HSE06 gives a neutral Ga-on-P antisite (site 3 of 3) in In$_3$Ga$_2$P$_5$ [C2] (30-atom simulation cell, with respect to the elemental phases) (remark: doubtful: it includes the strain energy of another functional's geometry) a formation energy of 3.02 eV.
HSE06 predicts that the (110) surface of Pt3Sn4 [C2/m] (8.0 Å film) (remark: doubtful: it includes the strain energy of another functional's geometry) has a surface energy per unit area of 1.10 J/m^2.
r2SCAN gives the (11$\bar{2}$0) face of KBaSb [P6$_3$/mmc] (8.9 Å thick) an ionisation energy of 2.85 eV.
HSE12s gives a 2D sheet of Hf$_2$TiS$_4$Se$_2$ [C2/m] (2 layers thick) a theoretical energy gap of 1.13 eV.
optPBE-vdW predicts that a neutral Pd-on-Cu antisite (site 1 of 4) in Sc3PdCu8 [P3m1] (36-atom cell, from the pure elements) (remark: doubtful: it includes the strain energy of another functional's geometry) has a formation energy of -0.69 eV.
PBEsol predicts that the (001) surface of Sb2O3 [Pccn] (10.8 Å film) has a surface energy per unit area of 0.80 J/m^2.
vdW-DF2 gives Cl substituting for Te (next to 3 As and 3 Sn) in Sn$_2$As$_2$Te$_5$ [P$\bar{3}$m1] (1 of 20 replaced) (remark: doubtful) a total magnetic moment per cell of 0.009 μB and a max. atomic spin moment m$_s$ of 0.001 μB.
r2SCAN gives rubidium hexabromotellurate (Rb$_2$TeBr$_6$) [I4/m] a ΔH$_f$ of -1.32 eV/atom.